First-principles data

With HSE06 hybrid DFT, we obtain for CaAuCd3 [I4mm] a ΔEf of -0.34 eV per atom.